First-principles data

Y6ZnSi2 in Immm
functional: r²SCAN
density of states at the Fermi level: 0.54 per eV per atom

C2 Mg1 O6 Rb1 in C2/c, No. 15
functional: r²SCAN
formation energy per atom: -1.82 eV per atom

Co2 In1 Zn1 in Pmmm, No. 47
functional: r²SCAN
interband part of Im ε(ω) at a photon energy of 0.5 eV: 21
interband part of Im ε(ω) at a photon energy of 0.75 eV: 11
interband part of Im ε(ω) at a photon energy of 1 eV: 11
interband part of Im ε(ω) at a photon energy of 1.25 eV: 9.1
interband part of Im ε(ω) at a photon energy of 1.5 eV: 8.0
interband part of Im ε(ω) at a photon energy of 2 eV: 12

B6 Ba2 H4 O13 in P2_1, No. 4
functional: r2SCAN+SOC
SOC-induced valence-band spin splitting: 0.00 meV
conduction-band spin splitting: 0.00 meV

La5 Sn5 Zn2 in C2/m, No. 12
functional: r²SCAN
unscreened intraband plasma energy: 1.90 eV
lowest of the three principal unscreened plasma energies: 1.77 eV
lowest plasmon frequency: 12.74 eV
percentage of solar radiation absorbed by an opaque slab: 49 %
daylight transmittance of a 10 nm film: 28 %
spectral extent of optical hyperbolicity: 0.00 eV

Br5 C1 Pr3 in P-1, No. 2
functional: r2SCAN+rVV10
EFG tensor eigenvalue Vzz for C: -2.56 ×10²¹ V/m²
EFG asymmetry (C): 0.01

Bi2 Ge3 Se6 in R3m, No. 160
functional: HSE06
theoretical energy gap including spin-orbit interaction: 0.00 eV

Ir1 Ni2 Pt2 in R-3m, No. 166
functional: r²SCAN
slope of ln(magnetic moment) vs. ln(volume): 0.64
modulus of hydrostatic compression: 257 GPa

Cl7 Li2 Mn2 in C2/m, No. 12
functional: r2SCAN+U+rVV10
net magnetization: 0.00 μB/atom

N1 O3 Sc3 in P2_1/m, No. 11
functional: r²SCAN
incompressibility: 188 GPa

Cl2 F4 Li1 Ru1 in P-42_1m, No. 113, 99Ru Mössbauer effect
functional: r2SCAN+rVV10
δIS (Ru, rel. to Ru metal): -0.03 mm/s
quadrupole coupling eQV_zz at the Ru site: 0.04 mm/s

Ca3 In1 Zn8 in R3m, No. 160
functional: r²SCAN
volume per atom: 19.0 A^3/atom